Simulation summary

Formula	Space group	Case	Functional	Remark	Result
wurtzite Al0.67Sc0.33N with Ca on 2.08% of the cation sites and Ti on 2.08% of the cation sites	-	stress-free, one quasi-random Al30Sc16TiCaN48 cell	r2SCAN+rVV10	-	density (ρ) 3.398 g/cm^3; effective polar phonon frequency (⊥ c) 604 cm-1; effective polar phonon frequency along c 483 cm-1
the reaction SiF3I* → SiF2I* + F* on Si-terminated Mo3Si(110)	-	-	harmonic transition-state theory on optB88-vdW//rev-vdW-DF2	the same calculation in rev-vdW-DF2 missed its lab check on barriers; DFT didn't follow the whole path	log10(kf/s⁻¹) at 200 °C 3.5; log10(kf/s⁻¹) at 300 °C 5.0; log10(kf/s⁻¹) at 400 °C 6.0; log10 of the reverse rate constant in s⁻¹ at 300 °C, per site at unit coverages -3.3; log10 of the reactive sticking coefficient at 300 °C -6.7
amorphous InGaZnO4	-	Ga atom (neighbours O at 1.84, 1.84 and 1.87 Å; nearest metal Zn at 2.85 Å; 1.67 Å from the defect) with the most spin in its sphere at an O vacancy (charge +1; the missing O was bonded to 1 In, 1 Ga and 1 Zn; nearest metals Ga at 1.7 Å, Zn at 2.1 Å, In at 2.2 Å, Zn at 2.8 Å and Zn at 3.0 Å)	HSE06 on r2SCAN geometries	a learned potential made the glass; this form is never the stable one in HSE06	s-orbital spin population in the atom's PAW sphere 0.087 electrons; l = 1 projected spin population in the atom's PAW augmentation sphere 0.106 electrons; spin-up minus spin-down d occupation in the atom's PAW sphere 0.009 electrons
interstitial H in amorphous In-Ga oxide (In:Ga = 3:1)	-	mean over samples	r2SCAN + transition-state theory	a learned potential made the glass; the activation energy is too high, to judge by measurements	log₁₀(D / cm² s⁻¹) in charge state +1 at 100 °C -18.3; log₁₀(D / cm² s⁻¹) in charge state +1 at 200 °C -14.8; log₁₀(D / cm² s⁻¹) in charge state +1 at 300 °C -12.5; log₁₀(D / cm² s⁻¹) in charge state +1 at 400 °C -10.9
bixbyite In2O3	Ia-3, no. 206	indium-site manganese, charge +1, spin 3/2, on the In site with 6 O at a mean 2.18 Å, about S6 symmetry, nucleus: Mn with 6 O at 1.96 Å, part of the defect and with the most spin	HSE06	transition-metal guests' couplings missed their lab check; the orbital term is left out, and may be large	isotropic ⁵⁵Mn HFC a_iso -120 MHz; ⁵⁵Mn anisotropic hyperfine coupling b (A∥ = a + 2b) 6.67 MHz
amorphous In-Ga-Zn oxide (In:Ga:Zn = 1:2:1)	-	H atom (no metal; nearest O at 2.10 and 2.52 Å) with the most spin in its sphere at interstitial H (charge 0; as unbonded H; nearest metals Zn at 2.3 Å, Ga at 2.5 Å, Zn at 2.7 Å, Ga at 2.7 Å and In at 2.7 Å)	HSE06 on r2SCAN geometries	a learned potential made the glass; this form is never the stable one in HSE06	one-third of the trace of the ¹H hyperfine tensor 1263 MHz; smallest-magnitude principal value of the ¹H hyperfine tensor 1258 MHz; intermediate-magnitude principal value of the ¹H hyperfine tensor 1265 MHz; ¹H A-tensor principal value (largest by absolute value) 1267 MHz
gas-phase CH4 activation by RhCl(PF3) through oxidative addition to yield RhH(CH3)Cl(PF3)	-	-	ωB97M-V//ωB97X-D3(BJ)	-	Eckart tunneling correction factor for the highest transition state on the singlet pathway at 100 °C 1.6; Eckart tunneling correction factor for the highest transition state on the singlet pathway at 200 °C 1.3; Eckart tunneling correction factor for the highest transition state on the singlet pathway at 300 °C 1.2; Eckart tunneling correction factor for the highest transition state on the singlet pathway at 400 °C 1.2
Rh	Fm-3m	free-standing 1.21 nm diameter [100] nanowire, 32 atoms per repeat, 300 K, current along the wire, by projection on atomic spheres	r²SCAN	magnetic here, unlike the bulk, perhaps spuriously; functionals differ widely on its moments	ballistic conductance projected onto the under-coordinated atoms, normalised to the total 66.0 %